Calculations on Li substituting for Mg (13-fold site) in MgAl (P2/m) (5.56% Li) with DFT (PBEsol) yield a lattice constant a of 5.036 Å, a lattice constant b of 3.054 Å, a lattice constant c of 7.562 Å, a mean distance from the doped site to its 13 nearest neighbours of 3.065 Å and a change in volume per atom of -0.493 %.